DFT results

PbPd₂Gd₂ (P4/mbm, No. 127) | DFT (r2SCAN) | N(EF) with SOC: 0.52 per eV per atom
Hf5Co2Ir (I4/mcm) | DFT (r2SCAN) | N(EF) with SOC: 0.77 per eV per atom | cohesive energy including spin-orbit coupling: 6.16 eV per atom
Sn₄Au₃AgLa₂ (P4̄m2, No. 115) | DFT (r2SCAN) | N(EF) with SOC: 0.39 per eV per atom
Pt5Zn6 (Immm) | DFT (r2SCAN) | N(EF) with SOC: 0.23 per eV per atom | cohesive energy including spin-orbit coupling: 3.68 eV per atom
AuPtMgBa₂ (P4/nmm, No. 129) | DFT (r2SCAN) | N(EF) with SOC: 0.59 per eV per atom
tungsten digermanide (WGe₂) (Pnma, No. 62) | DFT (r2SCAN) | N(EF) with SOC: 0.11 per eV per atom
ThAg₃Br₈ (R3̄m, No. 166) | r²SCAN+rVV10 | N(EF) with SOC: 0.66 per eV per atom
PtIn4 (I4/mmm) | DFT (r2SCAN) | N(EF) with SOC: 0.42 per eV per atom
Sc₆SbAs₂Se₃ (C2/m, No. 12) | DFT (r2SCAN) | N(EF) with SOC: 0.41 per eV per atom
PtLaBa₂ (Amm2, No. 38) | r²SCAN+rVV10 | N(EF) with SOC: 0.81 per eV per atom
Au₇Cu₅La (Imm2, No. 44) | DFT (r2SCAN) | N(EF) with SOC: 0.30 per eV per atom
La2Pt4In3 (Cmce) | DFT (r2SCAN) | N(EF) with SOC: 0.48 per eV per atom
CuPtHfMg (F4̄3m, No. 216) | DFT (r2SCAN) | N(EF) with SOC: 0.52 per eV per atom | cohesive energy including spin-orbit coupling: 4.83 eV per atom
Ba3ZnTe2O9 (P-3m1) | DFT (r2SCAN) | N(EF) with SOC: 0.018 per eV per atom
SnAl₂MgBa (Imm2, No. 44) | DFT (r2SCAN) | N(EF) with SOC: 0.24 per eV per atom
SrLa2Ir (R-3m) | DFT (r2SCAN) | N(EF) with SOC: 0.86 per eV per atom
Sn₂NiY₈ (C2/m, No. 12) | DFT (r2SCAN) | N(EF) with SOC: 0.78 per eV per atom
PuSn4Te5 (I4/mmm) | r²SCAN+rVV10 | N(EF) with SOC: 0.82 per eV per atom
IrIn5 (Pmma) | DFT (r2SCAN) | N(EF) with SOC: 0.33 per eV per atom
Zn₁₅Ir (P6̄m2, No. 187) | DFT (r2SCAN) | N(EF) with SOC: 0.21 per eV per atom | cohesive energy including spin-orbit coupling: 1.86 eV per atom
RhWTa₆ (Pm3̄, No. 200) | DFT (r2SCAN) | N(EF) with SOC: 0.77 per eV per atom | cohesive energy including spin-orbit coupling: 7.43 eV per atom
AuYGe (P6̄2m, No. 189) | DFT (r2SCAN) | N(EF) with SOC: 0.12 per eV per atom
W₂CaSi₂C (P4/mmm, No. 123) | DFT (r2SCAN) | N(EF) with SOC: 0.41 per eV per atom | cohesive energy including spin-orbit coupling: 5.94 eV per atom
In₂Au₅Pd₅ (C2/m, No. 12) | DFT (r2SCAN) | N(EF) with SOC: 0.34 per eV per atom